Calculated properties

Compound, Symmetry, Case, Theory, Remark, Result
τ7-Fe2Al3Si3, -, (010) facet, RPBE, -, Ead of H using RPBE -0.23 eV; E_ads of CH3 (RPBE) 0.54 eV; RPBE adsorption energy of H relative to that of CH3 -0.77 eV
Ti10Ga3Sb3, P-62m, (0001) facet, RPBE, -, Ead of H using RPBE -1.21 eV; Ead of N using RPBE -2.73 eV; hydrogen adsorption energy minus nitrogen adsorption energy calculated with the RPBE functional 1.524 eV
Ti2Si3, Pmmn, "(112) facet, slab: large", RPBE, -, Ead of H using RPBE -0.161 eV
Sc2ZnGe2, P4/mbm, -, RPBE, -, Ead of H using RPBE -0.546 eV; E_ads of CO (RPBE) -0.91 eV; RPBE adsorption energy of H relative to that of CO 0.37 eV
ScMn2Ga5, I4/mmm, (114) facet, RPBE, -, Ead of H using RPBE -0.26 eV; E_ads of OH (RPBE) -0.95 eV; RPBE adsorption energy of H relative to that of OH 0.69 eV
Fe5Zn4, I4/mmm, (110) surface, RPBE, -, Ead of H using RPBE 0.17 eV; Ead of S using RPBE -1.52 eV; hydrogen adsorption energy minus sulfur adsorption energy calculated with the RPBE functional 1.70 eV
Nb4N5, I4/m, (001) facet, RPBE, -, Ead of H using RPBE 0.02 eV
MoRu6Ga5, Cmmm, (010) facet, RPBE, -, Ead of H using RPBE -0.22 eV; Ead of S using RPBE -1.256 eV; hydrogen adsorption energy minus sulfur adsorption energy calculated with the RPBE functional 1.03 eV
Er3As2Te, P-3m1, (10-12) facet, RPBE, -, Ead of H using RPBE 0.16 eV; E_ads of OH (RPBE) -1.45 eV; RPBE adsorption energy of H relative to that of OH 1.62 eV
PrPdHg5, P4/mmm, (001) facet, RPBE, relaxed again to a volume 8% larger than its try's, Ead of H using RPBE 0.38 eV
CuAl2-type FeGe2, -, (110) facet, RPBE, -, Ead of H using RPBE -0.16 eV; Ead of N using RPBE 0.18 eV; hydrogen adsorption energy minus nitrogen adsorption energy calculated with the RPBE functional -0.338 eV
Ta6W3Ru, P21/m, -, RPBE, -, Ead of H using RPBE -0.85 eV; E_ads of OH (RPBE) -1.50 eV; RPBE adsorption energy of H relative to that of OH 0.64 eV
ScHf3Si4, Pmm2, (001) facet, RPBE, -, Ead of H using RPBE -0.33 eV; Ead of N using RPBE -1.46 eV; hydrogen adsorption energy minus nitrogen adsorption energy calculated with the RPBE functional 1.13 eV
B2 GdZn, -, (110) facet, RPBE, -, Ead of H using RPBE -0.48 eV; E_ads of OH (RPBE) -1.84 eV; RPBE adsorption energy of H relative to that of OH 1.36 eV
Pd3Bi2S2, C2/m, (001) surface, RPBE, -, Ead of H using RPBE 0.55 eV
Ba5V5O14, P-3m1, (11-20) surface, RPBE, -, Ead of H using RPBE -0.74 eV; E_ads of CH3 (RPBE) 0.09 eV; RPBE adsorption energy of H relative to that of CH3 -0.83 eV
L10 FePt, P4/mmm, (101) facet, RPBE, -, Ead of H using RPBE -0.34 eV
ZnInGeAs3, Cm, -, RPBE, −0.27 eV on another face, Ead of H using RPBE 0.21 eV
gamma-MgAgSb, -, "(110) facet, slab: large", RPBE, -, Ead of H using RPBE 0.213 eV
spinel Er2MgSe4, -, -, RPBE, +0.83 eV on another face, Ead of H using RPBE 1.20 eV
Zr6NiAl2, P-62m, (11-20) surface, RPBE, -, Ead of H using RPBE -1.10 eV
Ag3VO4, C2/c, (11-1) surface, RPBE, relaxed again to an a axis 15% longer than its try's, Ead of H using RPBE 0.27 eV
stannite Cu2CdGeSe4, -, (001) facet, RPBE, relaxed again to a volume 9% larger than its try's, Ead of H using RPBE 0.89 eV; E_ads of OH (RPBE) 1.36 eV; RPBE adsorption energy of H relative to that of OH -0.47 eV
Ni3B, Pnma, -, RPBE, -, Ead of H using RPBE -0.49 eV